DFT results

Calculations on ordered In$_{0.5}$Al$_{1.5}$O$_3$ in Pm, No. 6 with HSE06@PBE yield a calculated E$_{gap}$ of 3.48 eV.
Calculations on PbSnS2 in R-3m with r2SCAN+SOC yield a V/N of 25.4 A^3/atom.
Experiment gives BaTiO3 (P4mm) an electron mass of 6.5 m_e. Calculations on tetragonal BaTiO3 in P4mm with LAK yield a conduction-band effective mass of 0.72 m₀.
Calculations on Ge2Sb2SeTe4 in Cm with PBEsol yield a ΔH$_f$ of -0.08 eV per atom.
With PBE, we obtain for NaFeAs in P4/nmm, No. 129 (under uniaxial strain of -2% in the [001] direction) (remark: doubtful) a V/N of 17.5 A^3/atom.
With LDA, we obtain for In$_2$NP in P$\bar{3}$m1, No. 164 an average DOS within approximately ±0.2 eV of the Fermi level of 0.410 states/eV per atom and an average v$_F$ of 6.697 10⁵ m/s.
With PBE, we obtain for beta-Zr (at p = 0.5 GPa) an average DOS within approximately ±0.2 eV of the Fermi level of 1.806 states/eV per atom and an average v$_F$ of 4.032 10⁵ m/s.
With PET-OMAD-S (machine-learned potential), we obtain for IrRuGe$_2$ in Pmc2$_1$, No. 26 a G$_H$ of 82.73 GPa and a VRH Young's modulus of 217.6 GPa.
Calculations on Sr$_2$RuBiO$_6$ in P4/mmm, No. 123 with r²SCAN yield a magnetization M of 0.20 μB per atom.
Calculations on K$_2$Zn$_3$N$_2$Te in P6/mmm, No. 191 (at p = 1.5 GPa) with GLLB-SC yield a calculated E$_{gap}$ of 2.39 eV.
Calculations on HfVMo2 in P2/m with SevenNet-l3i5 (machine-learned potential) yield a lowest zone-center optical phonon frequency (negative if imaginary) of 96.09 cm⁻¹.
When unstrained Cs3Sb (DO3, Fm-3m) is measured, the band gap is 1.6 eV. With PBEsol, we obtain for cubic Cs$_3$Sb (under uniaxial strain of +1.2% in the [110] direction) a calculated E$_{gap}$ of 0.79 eV.
With PET-OMat-S (machine-learned potential), we obtain for TiCoCu in Imma, No. 74 a ΔH$_f$ of -0.13 eV per atom.
With LDA, we obtain for ordered Sn$_{0.5}$Ge$_{0.5}$Se$_2$ in C2/m, No. 12 (ordered variant in C2/m) a calculated E$_{gap}$ of 0.00 eV.
Calculations on Be4HfTi3Si4 in P2/m (+3% shear strain between [010] and [001]) with PBEsol yield a mean nearest-neighbour (NN) spacing of 2.286 Å, a shortest bond length from Si to its first coordination sphere of 2.096 Å and a longest center-to-vertex distance in the Si coordination polyhedron of 2.138 Å.
With PET-OMat-S (machine-learned potential), we obtain for NbMoPt6 in P-6m2 (-1% uniaxial strain along [0001]) a V/N of 15.7 A^3/atom.
Calculations on a freestanding sheet of PtSSe (in-plane strain: +0.8%, biaxial) with rev-vdW-DF2 (remark: without LO-TO splitting) yield a highest phonon wavenumber at q = 0 (without LO–TO splitting) of 314 cm⁻¹.
With r2SCAN+D3(BJ), we obtain for WSe3 in P6/mmm a V/N of 31.8 A^3/atom.
Calculations on InB$_7$N$_8$ in Imm2, No. 44 with LDA yield a ΔH$_f$ of -0.74 eV per atom.
Calculations on LaGa$_6$ in P4/nbm, No. 125 with PBEsol yield a ΔH$_f$ of -0.40 eV per atom.
Calculations on trigonal HfMoSe4 in P-3m1 (+1.5% biaxial strain in the (0001) plane, other dimensions held) with PBE+D3(BJ) yield an average DOS within approximately ±0.4 eV of the Fermi level of 0.185 states/eV per atom, an elastic strain energy of 5.364 meV per atom and an average in-plane stress (tensile positive) of 2.716 GPa.
Calculations on CdFeTe3O8 in C2 with PBE+U yield a magnetization M of 0.00 μB per atom.
Calculations on TiSi$_2$O$_6$ in C2, No. 5 with r2SCAN+D3(BJ) yield a calculated E$_g$ (direct) of 4.930 eV.
With vdW-DF-C09, we obtain for Hf$_2$TiO$_6$ in I4/mmm, No. 139 (at p = 8 GPa) a calculated E$_{gap}$ of 1.55 eV.